DFT results

SevenNet-l3i5 (machine-learned potential) gives cubic Ni₂ReSi [No. 225] a volume of 12.3 Å³/atom.

DFT (LDA) gives CdSnO2 [P4mm] a volume of 16.2 Å³/atom.